{"compound": "AgZn2GaO4", "space_group": "I-42m, tetragonal", "method": "SevenNet-0 (machine-learned potential)", "remark": "without LO-TO splitting", "highest Γ-point phonon frequency [cm-1]": 601}
{"compound": "MgZnSeTe", "space_group": "R3m", "method": "DFT (PBEsol)", "remark": "without LO-TO splitting", "highest Γ-point phonon frequency [cm-1]": 271}
{"compound": "Ga4Al3PAs6", "space_group": "R3m, rhombohedral", "method": "r2SCAN meta-GGA", "remark": "without LO-TO splitting", "highest Γ-point phonon frequency [cm-1]": 410}
{"compound": "Na2BaSrSb2", "space_group": "P-4m2, tetragonal", "method": "N12", "remark": "without LO-TO splitting", "highest Γ-point phonon frequency [cm-1]": 158}